a-Al2O3 on a-InGaZnO4, Al atom (bonded to 4 O at 1.70 to 1.79 Å; 2.1 Å from the defect's centre; 0.2 Å into the amorphous InGaZnO4 from the interface) at an O vacancy (charge +2; 0.2 Å into the amorphous InGaZnO4 from the interface) in a stack by r2SCAN ΔSCF on HSE06 geometries (remark: atoms' shifts narrowly missed their lab check; one small model of the interface; includes a wider rearrangement of the stack; the frozen core made Al's shifts 12% off in test molecules) => XPS binding-energy shift of Al 2p from the same atom's defect-free value 0.01 eV